First-principles data

[CHGNet 0.3.0 (machine-learned potential)] GeSSe, sheet, uniaxial strain ε_yy = -2.4%, y in-plane and ⊥ shortest lattice vector (remark: without LO-TO splitting): highest zone-center phonon frequency = 308 cm⁻¹
[SevenNet-l3i5 (machine-learned potential)] KCoF₃ (P4/mmm, #123), ε_[100] = -1%, uniaxial: energy relative to the unstrained cell = 0.435 meV/atom, uniaxial stress, positive in tension = -1.031 GPa
[hybrid DFT (HSE06)] MnZn₂S₃ (I4̄m2, #119): largest spin moment on one atom = 4.136 μB
[MACE-MPA-0+D3(BJ) (machine-learned potential)] SnPtS₂Se₂ (P3m1, #156), [11̄00] axis strained by +2.4%, remaining dimensions unchanged: energy relative to the unstrained cell = 5.222 meV/atom, uniaxial stress, positive in tension = 3.099 GPa
[DFT (PBEsol)] BiSb₃Se₄Te₂, sheet: lattice constant a = 4.104 Å, lattice constant b = 7.122 Å, mean distance to the nearest neighbour = 2.838 Å, height between the outermost atoms = 7.178 Å
[DFT (PBE)] rock-salt SnSe, (001)-plane biaxial strain: +2%, cell clamped out of plane: energy relative to the unstrained cell = 8.640 meV/atom, mean in-plane stress, positive in tension = 2.363 GPa
[DFT (PBE)] Ta3V3Sb2 (Pmm2): volume = 17 Å³ per atom
[DFT (PBE)] Pb2SnTiO6 (Pmm2), +6.75% shear strain between [100] and [001]: mean electron effective mass = 0.88 electron masses
[DFT (PBE)] AlSc₂N₃ (Immm, #71), ε_[001] = +0.5%, uniaxial: energy relative to the unstrained cell = 0.301 meV/atom, uniaxial stress, positive in tension = 1.960 GPa
[PBE+D3(BJ)] ZrBr (R-3m), +2.4% biaxial strain in the (0001) plane: mean Fermi velocity = 1.608 10⁵ m/s, energy relative to the unstrained cell = 11.56 meV/atom, mean in-plane stress, positive in tension = 3.118 GPa
[DFT (PBEsol)] Ga₂AlBN₄ (R3m, #160): hole mass (harmonic mean over directions) = 0.543 m_e
[PBEsol+D3(BJ)] MgCdPI (P3m1, #156): bulk modulus = 33 GPa